Task: estimate the DD-r2SCAN result for interstitial C in alpha-quartz SiO2 (P3221) (in its lowest form at each charge) (remark: not checked against measurements).
Answer: E(0/-1) - E$_{VBM}$ 7.34 eV, shift per unit pressure of the (0/-1) defect level measured from the valence band edge, E$_{T}$ − E$_{V}$ -76 meV/GPa and linear pressure coefficient of E$_{CBM}$ − ε(0/-1) 205 meV/GPa

Task: estimate the r2SCAN+rVV10 result for an adatom of O on free-standing monolayer GeSe (puckered) (remark: the same atoms are lower as another defect; one charge is never the lowest in HSE06 (negative U); such values missed their lab check).
Answer: E(0/-1) - E$_{VBM}$ 1.20 eV, E$_{CBM}$ - E(0/-1) 0.41 eV and vacuum-aligned ε(0/-1) -3.79 eV

Task: estimate the DD-RSH-CAM result for C$_{\mathrm{i}}$ in hexagonal cadmium(II) selenide (remark: a lower state may be missing; spin-orbit coupling matters here, and is left out; a charge may not be stable; this method missed its lab check).
Answer: E(+4/+3) - E$_{VBM}$ 0.09 eV and E$_{CBM}$ - E(+4/+3) 2.02 eV

Task: estimate the r2SCAN with HSE06 band edges result for interstitial Pd in bixbyite In2O3 (Ia-3) (remark: a lower state may be missing; less sure for a partly filled d or f shell; an unsure finite-size correction; the host's gap may be too narrow).
Answer: E(+4/+3) - E$_{VBM}$ 0.67 eV, E$_{CBM}$ - E(+4/+3) 1.93 eV, E(+3/+2) - E$_{VBM}$ 0.99 eV and E$_{CBM}$ - E(+3/+2) 1.61 eV